Computed values

When the reactant complex of the gas-phase protolysis Mo((CH3)3CN)2(N(CH3)2)2 + CH3CH(CH3)OH → Mo(CH3CH(CH3)O)((CH3)3CN)2(N(CH3)2) + HN(CH3)2 (total electron spin 0) is calculated with PBE0-D3(BJ)//ωB97X-D3(BJ) (remark: not checked against measurements), the enthalpy change from the free reactants at 298 K is -32.8 kJ/mol.